Simulation summary

| Crystal | Space group | System | Theory | Real part of the complex refractive index at 589 nm with excitonic effects | observed |
|---|---|---|---|---|---|
| zincblende aluminum arsenide | - | ε_biax = -2% in the (111) plane | HSE06+BSE | 3.308 | unstrained AlAs (F-43m): refractive index = 2.95 (at 850 nm) |
| GaGeO3 | P-31m | - | HSE06+BSE | 1.971 | - |